Calculated properties

Zn₃RuY₂ [R3̄m, No. 166] by r²SCAN -> field gradient Vzz (Zn) -5.21 ×10²¹ V/m², field gradient's asymmetry (Zn) 0.18, quadrupole coupling size (Zn) 15.4 MHz, highest NQR line (Zn) 4.58 MHz
SnGaZnSc [Pmmm, No. 47] by r²SCAN -> colour CIELAB (L*) 86, colour CIELAB (a*) -2, colour CIELAB (b*) 2, colour CIELAB (C*) 3
AuSrLiS₂ [P2/c, No. 13] by r²SCAN+SOC -> valence spin splitting 0.00 meV, valence spin splitting coefficient α 0.00 eV Å, conduction spin splitting 0.00 meV, conduction spin splitting coefficient α 0.00 eV Å
Ag3OsBr2Cl6 [C2/m] by r²SCAN+rVV10 shifted to the HSE06 gap -> theoretical onset above band gap 0.20 eV, onset of direct absorption at 10 per μm 0.80 eV, direct absorption at 589 nm 15 per μm, efficiency of an ideal solar cell 0.5 μm thick by direct absorption 13.0 %
LiICl₄ [P2₁/c, No. 14] by r²SCAN+rVV10 -> formation energy -0.91 eV per atom
PuFeKS₃ [P2₁/m, No. 11] by r²SCAN+rVV10 -> formation energy -1.47 eV per atom
Au₅AgPd₂ [Pbam, No. 55] by r²SCAN -> interband ε2 (0.5 eV) 26, interband ε2 (0.75 eV) 9.7, interband ε2 (1 eV) 12, interband ε2 (1.25 eV) 19, interband ε2 (1.5 eV) 18, interband ε2 (2 eV) 12
MnK₂Si₃O₈ [P1, No. 1] by r²SCAN+U -> hole mass (at 5° from a) 4.5 m_e, hole mass (at 7° from the normal to the ac plane) 33 m_e
UCs₂Br₆Cl [R3̄, No. 148] by HSE -> theoretical band gap 1.78 eV
2H-ScCuO₂ by r²SCAN -> mean electron effective mass 1.20 electron masses
zinc-blende BeSe [F4̄3m, No. 216] by r²SCAN+SOC -> valence split off energy 0.43 eV, valence spin splitting 0.00 meV, conduction spin splitting 0.00 meV
Cr₃La₂O₁₂ [Fddd, No. 70] by r²SCAN -> field gradient Vzz (La) 4.62 ×10²¹ V/m², field gradient's asymmetry (La) 0.72, quadrupole coupling size (La) 23.0 MHz, highest NQR line (La) 4.66 MHz
NpRb₃Sb₂Te₆ [C2/m, No. 12] by r²SCAN+rVV10 -> mean electron effective mass 0.64 electron masses
AlMn₂Zr₃ [P4/mmm, No. 123] by r²SCAN -> wavelength (dip in reflectance) 420 nm, reflectance (dip in reflectance) 47 %
C₁₆H₁₇ClN₄OS [P1̄, No. 2] by r²SCAN+rVV10 -> electron density of states mass 6.6 m_e, effective density of conduction states at 300 K 4.3e+20 per cm³, distance to the next conduction band 0.01 eV, hole mass 11 m_e, hole density of states mass 6.7 m_e, effective density of valence states at 300 K 4.3e+20 per cm³
Zn₅Pt [Cmmm, No. 65] by r²SCAN -> plasma frequency 7.68 eV, rms Fermi velocity 11.5 ×10⁵ m/s, resistivity times mean free path 10.1 ×10⁻¹⁶ Ω m², lowest plasma frequency 7.31 eV, highest plasma frequency 8.23 eV, resistivity times mean free path along best axis 9.43 ×10⁻¹⁶ Ω m²
CrLi₄GeO₆ [C2, No. 5] by r²SCAN+U shifted to the HSE06 gap -> theoretical onset above band gap 0.10 eV, onset of direct absorption at 10 per μm 2.93 eV, direct absorption at 589 nm 0.00 per μm, efficiency of an ideal solar cell 0.5 μm thick by direct absorption 10.5 %
Pu₂NiBaN₄ [Cmcm, No. 63] by r²SCAN -> volume 15.1 Å³ per atom
Sb₂P₄O₁₃ [C2/c, No. 15] by r²SCAN+rVV10 -> hole density of states mass 6.7 m_e, effective density of valence states at 300 K 4.3e+20 per cm³, distance to the next valence band 0.00 eV
La₂OSe₂ [Pnma, No. 62] by r²SCAN+rVV10 -> electron density of states mass 0.69 m_e, effective density of conduction states at 300 K 1.4e+19 per cm³, distance to the next conduction band 0.00 eV, hole mass 0.98 m_e, hole density of states mass 1.1 m_e, effective density of valence states at 300 K 2.8e+19 per cm³
BiAcOSe₂ [P4/nmm, No. 129] by r²SCAN+rVV10 -> nearest neighbours (Ac–O) 2.47 Å, nearest neighbours (Bi–Se) 2.62 Å
RbAgPuTe3 [Cmcm] by r²SCAN+rVV10 -> electron mass (along c) 4.1 m_e, electron mass (along a) 4.3 m_e
Hf4CuP [P4/mcc] by r²SCAN -> shear modulus 59.4 GPa, Young's modulus 156 GPa, Poisson ratio 0.32, density 12.4 g/cm³, hydrostatic bulk modulus 142 GPa, universal anisotropy index 0.19
Zn₃Pt₂Sc₄ [P3̄m1, No. 164] by r²SCAN -> bulk modulus 100 GPa